Simulation summary

Within r2SCAN+rVV10, anatase TiO2 co-doped with 1 Zn and 2 Ta on Ti sites per 8 formula units (most stable ordering identified (Cm), optimized at zero stress) (remark: not checked against measurements) is found to have an O character of the VBM of 0.88, a Zn character of the VBM of 0.08, a fraction of Ti character at the bottom of the conduction band of 0.91 and a fraction of Ta character at the bottom of the conduction band of 0.07.
an anatase TiO2 supercell of 16 formula units with 1 Ti replaced by Ga and 1 Li added interstitially (minimum-energy configuration among those examined, symmetry C2, at zero applied stress) was studied in r2SCAN+rVV10 (remark: not checked against measurements), where its O character of the VBM equals 0.97 and its fraction of Ti character at the bottom of the conduction band equals 0.98.
Within r2SCAN+rVV10, YAlO3 in its perovskite form (Pnma, fully optimized at zero pressure) (remark: not checked against measurements) is found to have an O character of the VBM of 0.92, an Y character of the VBM of 0.07, a fraction of Y character at the bottom of the conduction band of 0.83 and a fraction of O character at the bottom of the conduction band of 0.17.
Within r2SCAN+rVV10, (N, H) co-doped rutile TiO2 (1 O-site N and 1 interstitial H in 16 f.u.) (most stable ordering identified (Cm), optimized at zero stress) (remark: not checked against measurements; the rutile cell can't hold a distortion that may lower it) is found to have an O character of the VBM of 0.96, a fraction of Ti character at the bottom of the conduction band of 0.95 and a fraction of O character at the bottom of the conduction band of 0.05.
Within r2SCAN+rVV10, a Ruddlesden-Popper Sr4Ti3O10 supercell (2 f.u.) in which Sn replaces 1 of the Ti atoms (fully relaxed, space group C2/m) (remark: not checked against measurements) is found to have an O character of the VBM of 0.98 and a fraction of Ti character at the bottom of the conduction band of 0.95.
Within r2SCAN+rVV10, a TiO2/HfO2 superlattice (rutile phase, (001) stacking) (7 and 1 cation planes in turn, stress-free, space group Pmna) (remark: not checked against measurements) is found to have an O character of the VBM of 0.97 and a fraction of Ti character at the bottom of the conduction band of 0.95.
anatase TiO2 with 1 Ti replaced by Si in a supercell of 8 formula units (pseudomorphic (001) layer, equibiaxial strain +2%, crystal symmetry P-42m) was studied in r2SCAN+rVV10 (remark: not checked against measurements), where its O character of the VBM equals 0.95, its Ti character of the VBM equals 0.05 and its fraction of Ti character at the bottom of the conduction band equals 0.98.
Within r2SCAN+rVV10, the 8-formula-unit SrTiO3 perovskite supercell with 4 Ca substituted for Sr (one quasi-random cell, (001) film clamped to the lattice of SrVO3, space group Pm) (remark: not checked against measurements; for one orientation of the dopants) is found to have an O character of the VBM of 0.97 and a fraction of Ti character at the bottom of the conduction band of 0.94.
a TiO2/HfO2 superlattice (rutile phase, (100) stacking) (1/3 cation-layer period, stress-free, P2 symmetry) was studied in r2SCAN+rVV10 (remark: not checked against measurements), where its O character of the VBM equals 0.99, its fraction of Ti character at the bottom of the conduction band equals 0.79, its fraction of Hf character at the bottom of the conduction band equals 0.11 and its fraction of O character at the bottom of the conduction band equals 0.10.
Within r2SCAN+rVV10, La/V co-substituted rutile TiO2 (1 La and 1 V per 8 f.u., each replacing one Ti) (minimum-energy configuration among those examined, symmetry P1, at zero applied stress) (remark: not checked against measurements; the rutile cell is partly reconstructed) is found to have an O character of the VBM of 0.98, a fraction of Ti character at the bottom of the conduction band of 0.49, a fraction of V character at the bottom of the conduction band of 0.42 and a fraction of O character at the bottom of the conduction band of 0.09.
(Al, H) co-doped rutile TiO2 (1 Ti-site Al and 1 interstitial H in 8 f.u.) (most energetically favorable configuration examined, (001) film with 0% biaxial misfit strain, symmetry P1) was studied in r2SCAN+rVV10 (remark: not checked against measurements), where its O character of the VBM equals 0.97, its fraction of Ti character at the bottom of the conduction band equals 0.94 and its fraction of O character at the bottom of the conduction band equals 0.06.
CaTiO3 in its perovskite form ((001) film at +2% biaxial strain, space group Pmn21) was studied in r2SCAN+rVV10 (remark: not checked against measurements), where its O character of the VBM equals 0.96, its fraction of Ti character at the bottom of the conduction band equals 0.90 and its fraction of O character at the bottom of the conduction band equals 0.08.
a (001) MgO/BeO superlattice in the rock-salt structure (2 + 2 cation planes per period, cell relaxed to zero stress, P4/nmm) was studied in r2SCAN+rVV10 (remark: not checked against measurements; the rock-salt cell is probably only metastable; the structure is a saddle, not a minimum), where its O character of the VBM equals 0.97, its fraction of O character at the bottom of the conduction band equals 0.49, its fraction of Be character at the bottom of the conduction band equals 0.29 and its fraction of Mg character at the bottom of the conduction band equals 0.22.
a rutile TiO2 supercell (8 formula units) with 1 Y and 1 Sb substituting for Ti atoms (most stable of the configurations tested, unstressed C2/m structure) was studied in r2SCAN+rVV10 (remark: not checked against measurements), where its O character of the VBM equals 0.99, its fraction of Ti character at the bottom of the conduction band equals 0.74, its fraction of O character at the bottom of the conduction band equals 0.16 and its fraction of Sb character at the bottom of the conduction band equals 0.09.
KNbO3 in its perovskite form (fully relaxed, space group R3m) was studied in r2SCAN+rVV10 (remark: not checked against measurements; one mode may be slightly unstable), where its O character of the VBM equals 1, its fraction of Nb character at the bottom of the conduction band equals 0.84 and its fraction of O character at the bottom of the conduction band equals 0.15.
GdScO3 in its perovskite form ((001)-oriented film under 0% biaxial strain, Pnma phase) was studied in r2SCAN+rVV10 (remark: not checked against measurements; functionals give different space groups; 4f levels left out), where its O character of the VBM equals 0.95, its fraction of Sc character at the bottom of the conduction band equals 0.81, its fraction of Gd character at the bottom of the conduction band equals 0.10 and its fraction of O character at the bottom of the conduction band equals 0.09.
Zn-doped anatase TiO2 with 2 Zn substituting for Ti and 2 oxygen vacancies per 8 formula units (minimum-energy configuration among those examined, symmetry P21, at zero applied stress) was studied in r2SCAN+rVV10 (remark: not checked against measurements; the anatase cell is probably only metastable; the anatase cell is partly reconstructed), where its O character of the VBM equals 0.78, its Zn character of the VBM equals 0.19, its fraction of Ti character at the bottom of the conduction band equals 0.93 and its fraction of O character at the bottom of the conduction band equals 0.06.
Within r2SCAN+rVV10, rock-salt MgO ((001) film at +1% biaxial strain, space group I4/mmm) (remark: not checked against measurements) is found to have an O character of the VBM of 0.98, a fraction of O character at the bottom of the conduction band of 0.51 and a fraction of Mg character at the bottom of the conduction band of 0.49.
a TiO2/ZrO2 superlattice (rutile phase, (100) stacking) (1/3 cation-layer period, stress-free, P2 symmetry) was studied in r2SCAN+rVV10 (remark: not checked against measurements), where its O character of the VBM equals 1, its fraction of Ti character at the bottom of the conduction band equals 0.75, its fraction of Zr character at the bottom of the conduction band equals 0.16 and its fraction of O character at the bottom of the conduction band equals 0.10.
Within r2SCAN+rVV10, an anatase TiO2 supercell of 8 formula units with 1 Ti replaced by La and 1 H added interstitially (minimum-energy configuration among those examined, symmetry P1, at zero applied stress) (remark: not checked against measurements) is found to have an O character of the VBM of 0.96 and a fraction of Ti character at the bottom of the conduction band of 0.96.
anatase TiO2 with 1 Y for Ti and 1 Ta for Ti in 8 formula units (lowest arrangement found, stress-free, space group P1) was studied in r2SCAN+rVV10 (remark: not checked against measurements), where its O character of the VBM equals 0.97, its fraction of Ti character at the bottom of the conduction band equals 0.92 and its fraction of Ta character at the bottom of the conduction band equals 0.05.
(Ca, H) co-doped rutile TiO2 (1 Ti-site Ca and 2 interstitial H in 16 f.u.) (minimum-energy configuration among those examined, symmetry P1, at zero applied stress) was studied in r2SCAN+rVV10 (remark: not checked against measurements; the rutile cell can't hold a distortion that may lower it), where its O character of the VBM equals 0.98, its fraction of Ti character at the bottom of the conduction band equals 0.95 and its fraction of O character at the bottom of the conduction band equals 0.05.
an anatase TiO2 supercell of 8 formula units with 2 Ti replaced by Al and 2 H added interstitially (minimum-energy configuration among those examined, symmetry P21, at zero applied stress) was studied in r2SCAN+rVV10 (remark: not checked against measurements), where its O character of the VBM equals 0.97 and its fraction of Ti character at the bottom of the conduction band equals 0.98.
rutile TiO2 ((110) film at -1% biaxial strain, space group Imma) was studied in r2SCAN+rVV10 (remark: not checked against measurements), where its O character of the VBM equals 0.97 and its fraction of Ti character at the bottom of the conduction band equals 0.96.